First-principles data

HfSSe (space group #11), +0.8% axial strain in the [001] direction by SevenNet-l3i5+D3(BJ) (machine-learned potential) → lowest Γ-point phonon frequency excluding acoustic modes (imaginary reported as negative) 58.25 1/cm
Bi₂Ca₄PN (space group #38) by PET-MAD-S 1.6 (machine-learned potential) → lowest Γ-point phonon frequency excluding acoustic modes (imaginary reported as negative) -98.63 1/cm
VTe2, sheet, on the lattice of MoTe2 by PBEsol → lowest Γ-point phonon frequency excluding acoustic modes (imaginary reported as negative) 89.37 1/cm
Sn₃ZnO₄ (space group #99) by PBE+D3(BJ) → lowest Γ-point phonon frequency excluding acoustic modes (imaginary reported as negative) 32.49 1/cm
SnSiO₄ (space group #187) by LDA → lowest Γ-point phonon frequency excluding acoustic modes (imaginary reported as negative) -118.2 1/cm
AlNbN₂ (space group #164), -2.4% equibiaxial strain in (0001) by PBE → lowest Γ-point phonon frequency excluding acoustic modes (imaginary reported as negative) 227.9 1/cm
Ru₂SnPb₃O₉ (space group #123) by MACE-MPA-0 (machine-learned potential) → lowest Γ-point phonon frequency excluding acoustic modes (imaginary reported as negative) -81.87 1/cm
Ba2TiPbO6 (space group Amm2) by MACE-MPA-0 (machine-learned potential) → lowest Γ-point phonon frequency excluding acoustic modes (imaginary reported as negative) 67.66 1/cm
Al₂YScO₆ (space group #164) by PBEsol → lowest Γ-point phonon frequency excluding acoustic modes (imaginary reported as negative) 121.0 1/cm
BiPb₂YO₆ (space group #225) by PBE → lowest Γ-point phonon frequency excluding acoustic modes (imaginary reported as negative) -193.2 1/cm
CrCl3, sheet, -1.5% biaxial strain in its plane by PBEsol → lowest Γ-point phonon frequency excluding acoustic modes (imaginary reported as negative) 109.0 1/cm
Al₄PAsSb₂ (space group #8), -1% equibiaxial strain in (100) by PBEsol → lowest Γ-point phonon frequency excluding acoustic modes (imaginary reported as negative) 49.07 1/cm